Computed values

With M05, we obtain for rhombohedral Ga3AlN3P (No. 160) (-1% biaxial strain in the (0001) plane) a calculated minimum direct band gap of 1.691 eV.

Calculations on trigonal LaTiTaO6 (No. 163) (+1% biaxial strain in the (0001) plane) with HSE06 hybrid DFT yield a calculated minimum direct band gap of 5.235 eV.